Computed values

Calculations on ScAu2Zn (space group Fm-3m) with r2SCAN meta-GGA yield a mean density of states in a window of roughly ±0.4 eV centred on EF of 0.464 states/eV per atom.
With r2SCAN meta-GGA, we obtain for a (101̄0) slab of Zr₃Ru₂NiGa₃ (space group P6̄2m) (t_film = 18.4 Å) a work function of 4.0 eV.
With HSEsol, we obtain for Ge₆SnTe₈ (space group R3̄) a calculated minimum direct band gap of 0.445 eV.
Calculations on a (001) slab of ZrCuGe (space group P4/nmm) (t_film = 20.0 Å) with r2SCAN meta-GGA yield a work function of 3.0 eV.
With r2SCAN+rVV10, we obtain for GeSe2 (space group Fdd2) a calculated largest gap near EF of 1.840 eV and a calculated highest occupied to lowest unoccupied eigenvalue gap of 1.840 eV. When GeSe2 (amorphous) is measured, the optical gap is 2.2 eV (optical absorption).
With PBEsol+DMFT, we obtain for manganese incorporated on the iron sublattice in HfFe₄Al₈ (space group I4/mmm) (with 25% manganese) a maximum long-time d-shell magnetic moment in the paramagnetic phase of 1.697 μB and a largest instantaneous d-electron local moment of 2.453 μB.
With PET-OMat-S (machine-learned potential), we obtain for CdMo₁₁Ir₄ (space group Immm) (near configuration) a pair association energy (negative favors association) of -0.834 eV.
With r2SCAN meta-GGA, we obtain for a (101) slab of Mn₂GeSe₄ (space group I4̄2m) (t_film = 5.1 Å) (remark: not the ground state) an average nearest-neighbour interatomic distance of 2.408 angstrom, an extent of the slab's atomic coordinates along the surface normal of 3.547 angstrom and a min. internuclear distance of 2.375 angstrom.
With DFT (PBEsol), we obtain for a (110) slab of MnRhTe (space group F4̄3m) (t_film = 10.7 Å) a magnetization M of 1.3 μ_B/atom.
Calculations on a neutral gold-site vacancy (site 1 of 3) in Ca₂Au₄AgAl₃ (space group P4̄m2) (30-atom cell, μi = μi(pure element)) with HSE06 hybrid DFT (remark: doubtful: it includes the strain energy of another functional's geometry) yield an energy of formation of 1.0 eV.
With DFT (PBEsol), we obtain for MnPtTe₄ (space group P2/m) a volume of 24 Å³/atom.
With MVS, we obtain for Y₆Si₂SbTe₃ (space group P1̄) a mean density of states in a window of roughly ±0.4 eV centred on EF of 0.220 states/eV per atom.
Calculations on the neutral oxygen interstitial in ScRuGa₅ (space group P4/mmm) (28-atom cell, μi = μi(pure element)) with vdW-DF-cx (remark: doubtful: it includes the strain energy of another functional's geometry) yield an energy of formation of -2.5 eV.
Calculations on a (0001) slab of Ca₂Mg₄Zn (around 15 Å in thickness, indices relative to the ordered structure's axes, outermost Mg exchanged for Li) with HSE06 hybrid DFT yield a calculated energy band gap of 0.0 eV.
With HSE06 hybrid DFT, we obtain for a (100) slab of LaPtGe₃ (space group I4mm) (t_film = 6.7 Å) a mean density of states in a window of roughly ±0.2 eV centred on EF of 0.400 states/eV per atom.
With HSE06 hybrid DFT, we obtain for a (100) slab of Hf₂TiIrO₈ (space group Cmm2) (t_film = 10.0 Å) a work function of 6.5 eV.